HSE12s predicts that the (110) surface of V5Cr3 (P4/mmm) (thickness t = 6.1 Å) (remark: doubtful: it includes the strain energy of another functional's geometry) has a surface energy of 3.2 J/m².
r²SCAN gives the (110) surface of HgZn2S3 (P21) (thickness t = 3.8 Å) a surface energy of 0.3 J/m².
r²SCAN predicts that the (100) surface of RuRh2Pt (I-4m2) (5.7 Å film) has a surface energy of 2.7 J/m².
GGA-PBEsol predicts that the (100) surface of Pd2PtSn2 (Cmc21) (4.3 Å film) has a surface energy of 1.2 J/m².
EAM (force field) gives the (110) surface of W5Mo (P4/mmm) (thickness t = 8.9 Å) a surface energy of 2.5 J/m².
DFT-LDA predicts that the (100) surface of Ba2HfS2Se2 (I4/mmm) (thickness t = 12.3 Å) (remark: doubtful: it includes the strain energy of another functional's geometry) has a surface energy of 0.6 J/m².
HSE predicts that the (010) surface of GeS2 (Fdd2) (20.7 Å film) has a surface energy of 0.3 J/m².
HSE gives the (110) surface of Ru4RhPt3 (P4mm) (thickness t = 3.8 Å) (remark: doubtful: it includes the strain energy of another functional's geometry) a surface energy of 2.6 J/m².